First-principles data

Task: estimate the r2SCAN-D4//PBE0-D3(BJ) result for the gas-phase reaction SnH3(vinyl) → SnH2 + C2H4 (remark: not checked against measurements).
Answer: activation enthalpy at 298 K (one step) 197.3 kJ/mol